We ran DFT-r2SCAN on CaCdAsCl (#166) (same cell size and shape as CaZnAsCl) and found that its theoretical minimum direct band gap is 1.812 eV.

When Sn3GeSe4 (Pm) (-1.5% uniaxial strain along [010]) is calculated with r2SCAN+rVV10, the lowest zone-center optical phonon frequency (negative if imaginary) is 34.09 1/cm.

When Sr6Te3S2Se (C2) is calculated with DFT-HSE06, the directional harmonic mean hole mass ⟨1/mh*⟩⁻¹ is 0.446 m_0 and the ΔE_mix vs. C2/m Sr6S5Se and C2/m Sr6Te5Se is 37.50 meV atom⁻¹.

We ran DFT-HSE06 on AgScGeS4 (#82) (same cell size and shape as AgAlGeS4) and found that its mean NN distance is 2.275 Å and its avg. NN distance at the Sc site (4 neighbors) is 2.426 Å.